Task: estimate the LDA result for wurtzite-type GaN with beryllium substituted on 4.17% and titanium on 4.17% of the cation sites (stress-free, one quasi-random Ga44Be2Ti2N48 cell) (remark: not checked against measurements).
Answer: unit-cell dimension a 3.144 Å and c 5.115 Å

Q: What does PBEsol give for Li+V co-substituted AlN in the zinc blende structure (cation site fractions: Li 4.17%, V 4.17%) (stress-free, one quasi-random Al44Li2V2N48 cell) (remark: not checked against measurements)?
A: The unit-cell dimension a is 4.387 Å.

Q: What does r2SCAN give for MoN in Pnma?
A: The length of lattice vector a is 5.625 Å, the lattice parameter b is 2.857 Å and the lattice constant c is 5.024 Å.

Q: What does PBEsol give for Al0.75Sc0.25N with 18.8% cation-site Hf doping compensated by 6.25% cation-site vacancies in the layered-hexagonal (h-BN-type) phase, layers held planar (stress-free, one quasi-random Al24Sc12Hf9N48 cell) (remark: not checked against measurements)?
A: The unit-cell dimension a is 3.490 Å and the c is 4.364 Å.

Task: estimate the LDA result for anatase TiO2 with 1 Zr for Ti in 8 formula units ((001) film at +2% biaxial strain, space group P2, the ideal anatase cell's axes a ≤ b) (remark: not checked against measurements).
Answer: length of lattice vector a 3.844 Å, lattice parameter b 3.844 Å, lattice constant c 9.368 Å, V_cell/Z 34.60 Å³ and largest deviation of α, β or γ from 90° 0.2 degrees

Task: estimate the r2SCAN+rVV10 result for titanium-doped ZrO2 in the polar Pca2_1 phase, Ti on 6.25% of cation sites ((001) film at -3% biaxial strain, one quasi-random Zr30Ti2O64 cell) (remark: not checked against measurements).
Answer: unit-cell dimension a 5.106 Å, lattice constant b 4.889 Å and c 5.169 Å

Q: What does LDA give for In-doped layered hexagonal AlN (33.3% of cation sites, layers held flat) (clamped to the wurtzite phase's (0001) plane at +1% biaxial strain, one quasi-random Al32In16N48 cell) (remark: not checked against measurements)?
A: The unit-cell dimension a is 3.252 Å and the c is 4.767 Å.

Q: What does PBEsol give for (Mg, O)-codoped zb-AlN (Mg on 8.33% of cation sites, O on 8.33% of anion sites) (stress-free, one quasi-random Al44Mg4N44O4 cell) (remark: not checked against measurements)?
A: The unit-cell dimension a is 4.394 Å.

Task: estimate the r2SCAN result for wurtzite AlN doped with Si (6.25% of cation sites), charge-compensated by cation vacancies (2.08% of cation sites) ((0001) film at +3% biaxial strain, one quasi-random Al44Si3N48 cell) (remark: not checked against measurements).
Answer: unit-cell dimension a 3.191 Å and c 4.884 Å

Q: What does r2SCAN+rVV10 give for wurtzite-type GaN with scandium substituted on 33.3% of the cation sites (stress-free, one quasi-random Ga32Sc16N48 cell)?
A: The unit-cell dimension a is 3.299 Å and the c is 5.190 Å.

Task: estimate the PBEsol result for rocksalt MgO ((001) film clamped to the lattice of NbN, space group I4/mmm, pseudocubic axes a ≤ b) (remark: not checked against measurements).
Answer: length of lattice vector a 4.381 Å, lattice parameter b 4.381 Å, lattice constant c 4.117 Å and V_cell/Z 19.76 Å³

Task: estimate the PBEsol result for Si-doped rutile TiO2 (2 Si replacing Ti in 8 formula units) (one quasi-random cell, stress-free, space group Cm, the ideal rutile cell's axes a ≤ b) (remark: not checked against measurements).
Answer: length of lattice vector a 4.527 Å, lattice parameter b 4.527 Å, lattice constant c 2.880 Å, V_cell/Z 29.51 Å³ and largest deviation of α, β or γ from 90° 1.3 degrees

Task: estimate the r2SCAN+rVV10 result for the 16-formula-unit anatase TiO2 cell containing 2 B_Ti and 1 oxygen vacancy (V_O) (lowest arrangement found, stress-free, space group P-1, the ideal anatase cell's axes a ≤ b) (remark: not checked against measurements).
Answer: length of lattice vector a 3.762 Å, lattice parameter b 3.798 Å, lattice constant c 9.621 Å, V_cell/Z 34.36 Å³ and largest deviation of α, β or γ from 90° 0.9 degrees

Task: estimate the r2SCAN+rVV10 result for perovskite-phase LaYbO3 (stress-free, space group Pnma, pseudocubic axes a ≤ b ≤ c).
Answer: length of lattice vector a 4.167 Å, lattice parameter b 4.167 Å, lattice constant c 4.168 Å and V_cell/Z 72.32 Å³

Q: What does r2SCAN give for Al6Re in Cmcm?
A: The length of lattice vector a is 7.590 Å, the lattice parameter b is 6.573 Å and the lattice constant c is 8.9986 Å.

Task: estimate the PBEsol result for La-doped layered hexagonal Al0.67Sc0.33N (8.33% of cation sites, layers held flat) (clamped to the wurtzite phase's (0001) plane at 0% biaxial strain, one quasi-random Al28Sc16La4N48 cell) (remark: not checked against measurements).
Answer: unit-cell dimension a 3.333 Å and c 4.640 Å